DFT results

Formula & Space group & System & Functional & Calculated Eg [eV] \\
\hline
tetragonal HgRb2O2 & I4/mmm, no. 139 & - & HSE12s+SOC & 3.62 \\
Ag3ZrSe4 & Fmm2 & - & HSE06 hybrid DFT & 0.00 \\
orthorhombic InAuLa (110) & Pnma, no. 62 & 8.1 Å thick film & BEEF-vdW & 0.00 \\
orthorhombic WV2Si6 & C222, no. 21 & - & HISS & 0.00 \\
CsLi2BiBr6 & R-3 & (11-20) surface, 10.4 Å film & HSE06 hybrid DFT & 3.84 \\
Au5In2Sb2 & P-3m1 & (11-20) surface, 6.1 Å film & DFT (PBEsol) & 0.00 \\
rhombohedral Cu4AgPt2 (11-20) & R3m, no. 160 & 6.7 Å thick film & r2SCAN meta-GGA & 0.00 \\
Rh2NiAl & Fm-3m & (110) surface, 8.3 Å film & PBEsol+DMFT & 0.00 \\
tetragonal La4SrTe5 (100) & I4/mmm, no. 139 & 9.1 Å thick film & HSEsol & 0.00 \\
layered antiperovskite Na4OI2 (100) & - & 9.3 Å thick film & HISS & 3.92 \\
tetragonal Cu3Ni4 & I4/mmm, no. 139 & - & r2SCAN+rVV10 & 0.00 \\
tetragonal Ga2Pt2Ca (100) & I4/mmm, no. 139 & 8.2 Å thick film & HSE06 hybrid DFT & 0.00 \\